First-principles data

Task: estimate the r2SCAN+rVV10 result for TlHgI (P4/nmm).
Answer: ΔE(VB1–VB2) 1.07 eV

Q: What does r2SCAN give for YFe4B2 (Cmmm)?
A: The volume per atom is 11.8 Å^3/atom.

Task: estimate the r2SCAN result for NiCu5In2 (P4/mmm).
Answer: nearest-neighbour spacing d(Cu–Cu) 2.67 Å, distance between the nearest copper and indium atoms 2.67 Å and distance between the nearest nickel and indium atoms 2.67 Å

Task: estimate the r2SCAN+rVV10 result for Sr2SnS3 (C2/c).
Answer: theoretical smallest direct band-gap energy Eg,dir 2.24 eV and theoretical electronic band gap Eg with SOC included 2.17 eV

Task: estimate the r2SCAN result for Na2Pd3Si (R-3m).
Answer: maximum ρλ over the transport axes 19.4 ×10⁻¹⁶ Ω m²

Task: estimate the r2SCAN result for Pd8Pt2Ag (C2/m).
Answer: stiffness matrix element C46 -3.7 GPa

Task: estimate the r2SCAN result for SrAu9In2 (R-3m).
Answer: electric field gradient Vzz at Sr 4.93 ×10²¹ V/m², η of the EFG at Sr 0.00, absolute value of eQV_zz/h at the strontium nucleus 36.4 MHz, highest NQR transition frequency for Sr 6.06 MHz, electric field gradient Vzz at In -0.88 ×10²¹ V/m² and η of the EFG at In 0.00

Q: What does r2SCAN give for Ti4AuC2Sb (P-6m2)?
A: The bare intraband plasma frequency ħω_p is 3.48 eV, the minimum unscreened plasma energy over polarizations is 3.11 eV, the first (lowest) plasmon energy is 15.40 eV, the plasmonic quality factor −ε1/ε2 at 633 nm is 0.35, the total solar absorptance of an opaque surface is 41 % and the luminous transmittance of a 10 nm thick film is 31 %.

Task: estimate the r2SCAN result for TaNbRu2Sb2 (Pm).
Answer: mh* (⊥ ab plane) 0.71 m₀, mh* along b 0.72 m₀ and a-axis hole effective mass 0.72 m₀

Task: estimate the r2SCAN result for ScPt2Ge (P63/mmc).
Answer: optical reflectivity R at 450 nm 38 %, optical reflectivity R at 550 nm 39 %, optical reflectivity R at 633 nm 47 % and optical reflectivity R at 650 nm 50 %

Q: What does r2SCAN give for Ca2CuAl (Amm2)?
A: The Fermi-level DOS projected onto Ca 3d orbitals (per eV per Ca atom) is 0.56, the Fermi-level DOS projected onto Cu 3d orbitals (per eV per Cu atom) is 0.089 and the Fermi-level DOS projected onto Al 3p orbitals (per eV per Al atom) is 0.86.

Task: estimate the r2SCAN result for Bi2MgHfO6 (P21/c).
Answer: electric field gradient Vzz at Bi -13.1 ×10²¹ V/m², η of the EFG at Bi 0.60, absolute value of eQV_zz/h at the bismuth nucleus 134 MHz, highest NQR transition frequency for Bi 21.6 MHz, electric field gradient Vzz at Mg -0.34 ×10²¹ V/m² and η of the EFG at Mg 0.92